Within HSE06@PBE, a 2D sheet of BiSbSeTe2 (space group C2/m) (2 layers thick) is found to have a calculated bandgap energy of 0.66 eV.
Cd2Zn8Te5SSe4 (space group Pm) was studied in HSE06@PBE, where its calculated bandgap energy equals 1.42 eV.
Within mBJ, lead zirconium oxide (space group Amm2) is found to have a calculated bandgap energy of 3.74 eV.
the GeSn2N4(010) surface (space group P21/m) (slab thickness = 8.3 Å) was studied in PBEsol (remark: doubtful: the gap is so narrow that the bands may be crossed or inverted), where its calculated bandgap energy equals 0.14 eV.
GeSiN2O (space group Cm) was studied in HSE06+D3(BJ), where its calculated bandgap energy equals 5.01 eV.
Within HSE06@PBE, In3GaSe2Te2 (space group P3m1) (remark: doubtful: the step to a band edge, which was taken from another method's bands, may not hold here) is found to have a calculated bandgap energy of 0.00 eV.
the Co2GeSi(001) surface (space group P21) (slab thickness = 8.9 Å) was studied in PBEsol, where its calculated bandgap energy equals 0.00 eV.
TaNbAsP (space group Imm2) was studied in r2SCAN+rVV10, where its calculated bandgap energy equals 0.00 eV.
HfTi2C3 (space group Immm) was studied in PBEsol, where its calculated bandgap energy equals 0.00 eV.
hafnium(IV) silicate (space group Cmmm) was studied in MS2, where its calculated bandgap energy equals 2.13 eV. In the lab, HfSiO4 (amorphous) shows a band gap of 6.0 eV.
ScInO3 (space group R-3) was studied in HSEsol, where its calculated bandgap energy equals 4.73 eV.
Sc4AlN5 (space group C2/m) was studied in r2SCAN, where its calculated bandgap energy equals 0.61 eV.